First-principles data

Compound; System; Method; Remark; Initial-state ΔBE(O 1s) vs. the O mean in the defect-free film [eV]; Initial-state ΔBE(O 1s) vs. the same atom without the defect [eV]
amorphous InGaZnO4 (a-InGaZnO4); "O atom (bonded to 3 In; 3.17 Å from the defect) at an O vacancy holding two H (charge +2; as one H on metal and a hydroxyl; the missing O was bonded to 2 In and 1 Ga; nearest metals Ga at 1.8 Å, In at 2.1 Å, In at 3.0 Å, Ga at 3.7 Å and Ga at 3.7 Å)"; r2SCAN; "not checked against measurements; a learned potential made the glass; without the cell's charged background, about 0.2 eV higher per unit of positive charge; with the core hole its sign may differ"; -0.47; 0.05